{"formula": "(101)-oriented Y₄Sc₃ surface", "sg": "I4/mmm", "case": "13.6 Å thick film", "xc": "DFT (PBEsol)", "near-Fermi-level density of states (DOS, window half-width ≈ 0.2 eV) [states/eV per atom]": 1.823}
{"formula": "TmZnSn2", "sg": "P4/nmm", "xc": "DFT (PBEsol)", "near-Fermi-level density of states (DOS, window half-width ≈ 0.2 eV) [states/eV per atom]": 2.689, "spin polarisation near the Fermi level [%]": -83.01, "largest on-site spin moment [μB]": 1.282}
{"formula": "ScAuZnAl", "case": "thin film exposing the (110) face, about 9 Å thick, with cadmium in place of the outermost zinc", "xc": "hybrid DFT (HSE06)", "near-Fermi-level density of states (DOS, window half-width ≈ 0.2 eV) [states/eV per atom]": 0.294}
{"formula": "(100)-oriented MgYAl₄ surface", "sg": "Immm", "case": "8.9 Å thick film", "xc": "DFT (PBEsol)", "near-Fermi-level density of states (DOS, window half-width ≈ 0.2 eV) [states/eV per atom]": 0.500}
{"formula": "(101̄0)-oriented AuZn₅ surface", "sg": "P6̄2m", "case": "12.4 Å thick film", "xc": "DFT (r2SCAN)", "near-Fermi-level density of states (DOS, window half-width ≈ 0.2 eV) [states/eV per atom]": 0.219}
{"formula": "MgLaAgIn", "sg": "F-43m", "case": "(110) surface, 10.3 Å film", "xc": "r2SCAN+SOC", "remark": "doubtful", "near-Fermi-level density of states (DOS, window half-width ≈ 0.2 eV) [states/eV per atom]": 0.602}
{"formula": "(311)-oriented Pt₃Al surface", "sg": "Pm3̄m", "case": "3.5 Å thick film", "xc": "hybrid DFT (HSE06)", "remark": "doubtful", "near-Fermi-level density of states (DOS, window half-width ≈ 0.2 eV) [states/eV per atom]": 0.666}
{"formula": "NiCu5", "sg": "P-3m1", "case": "(10-10) surface, 8.7 Å film", "xc": "DFT (PBEsol)", "near-Fermi-level density of states (DOS, window half-width ≈ 0.2 eV) [states/eV per atom]": 0.551, "largest on-site spin moment [μB]": 0.000}
{"formula": "Hf₅AlPb₂", "case": "thin film exposing the (101) face, about 7 Å thick, with tin in place of the outermost lead", "xc": "TM", "near-Fermi-level density of states (DOS, window half-width ≈ 0.2 eV) [states/eV per atom]": 0.908}
{"formula": "Ag3O4", "sg": "P21/c", "case": "(010) surface, 13.8 Å film", "xc": "DFT (r2SCAN)", "near-Fermi-level density of states (DOS, window half-width ≈ 0.2 eV) [states/eV per atom]": 0.532}
{"formula": "(112̄0)-oriented LiMnIrO₆ surface", "sg": "P312", "case": "10.0 Å thick film", "xc": "BEEF-vdW", "near-Fermi-level density of states (DOS, window half-width ≈ 0.2 eV) [states/eV per atom]": 0.498, "spin polarisation near the Fermi level [%]": 27.17, "largest on-site spin moment [μB]": 2.636}
{"formula": "(101)-oriented CrIr surface", "sg": "P4/mmm", "case": "8.6 Å thick film", "xc": "vdW-DF3-opt1", "near-Fermi-level density of states (DOS, window half-width ≈ 0.2 eV) [states/eV per atom]": 1.066}
{"formula": "(101̄0)-oriented MgScGa surface", "sg": "P6₃/mmc", "case": "16.4 Å thick film", "xc": "hybrid DFT (HSE06)", "near-Fermi-level density of states (DOS, window half-width ≈ 0.2 eV) [states/eV per atom]": 0.537}
{"formula": "CoGe₂", "case": "thin film exposing the (100) face, about 7 Å thick, with nickel in place of the outermost cobalt", "xc": "DFT (PBEsol)", "near-Fermi-level density of states (DOS, window half-width ≈ 0.2 eV) [states/eV per atom]": 0.584}
{"formula": "(101̄0)-oriented Rh₂In₂Sn surface", "sg": "P3̄m1", "case": "11.5 Å thick film", "xc": "hybrid DFT (HSE06)", "near-Fermi-level density of states (DOS, window half-width ≈ 0.2 eV) [states/eV per atom]": 0.446}
{"formula": "(001)-oriented Hf₂CrN₃ surface", "sg": "I4/mmm", "case": "6.6 Å thick film", "xc": "DFT (r2SCAN)", "near-Fermi-level density of states (DOS, window half-width ≈ 0.2 eV) [states/eV per atom]": 0.259, "spin polarisation near the Fermi level [%]": 9.45, "largest on-site spin moment [μB]": 2.890}